First-principles data

ordered Hf$_{0.75}$Zr$_{0.25}$O$_{2}$ in I$\bar{4}$2m / PBE0 / calculated widest gap near the Fermi level 6.918 eV / calculated gap between filled and empty levels 6.918 eV
CdZn5S6 in P3m1, Cl substituting for S (site 1 of 6), 1 in 18 / GGA-PBEsol / calculated widest gap near the Fermi level 1.230 eV / calculated gap between filled and empty levels 0.000 eV
ordered NaBr$_{0.5}$Cl$_{0.5}$ in P4/mmm, neutral Li$_{i}$, 32-atom cell / PW91 / calculated widest gap near the Fermi level 4.467 eV / calculated gap between filled and empty levels 0.000 eV
Cu$_{3}$AgCl$_{2}$Br$_{2}$ in Pm, Te$_{Br}$ (next to 4 Cu), 25% Te / GGA-PBE / calculated widest gap near the Fermi level 0.672 eV / calculated gap between filled and empty levels 0.000 eV
ordered GaTe$_{0.25}$Se$_{0.5}$S$_{0.25}$ in P3m1 / r2SCAN+D3(BJ) / calculated widest gap near the Fermi level 0.745 eV / calculated gap between filled and empty levels 0.745 eV
ordered Hg$_{0.25}$Zn$_{0.75}$S in P$\bar{4}$m2, Cu$_{Hg}$, under +1.2% of biaxial strain in the (001) plane (on the ordered crystal's own axes), 1 in 4 / GGA-PBEsol / calculated widest gap near the Fermi level 1.098 eV / calculated gap between filled and empty levels 0.000 eV
lanthanum oxide in P6/mmm, neutral Vac$_{O}$, 30-atom cell / WC (remark: doubtful: the moment doesn't fit the electron count, so bands are partly filled on this k-mesh) / calculated widest gap near the Fermi level 1.582 eV / calculated gap between filled and empty levels 0.000 eV [experiment: undoped La2O3 (P-3m1): band gap 6.0 eV (approximate)]
rock-salt LiCl in Fm-3m, Pb substituting for Li, 1 in 16 / LDA / calculated widest gap near the Fermi level 4.098 eV / calculated gap between filled and empty levels 0.000 eV [experiment: undoped LiCl (Fm-3m): band gap 9.5 eV (approximate, exciton absorption not clearly separated, optical absorption)]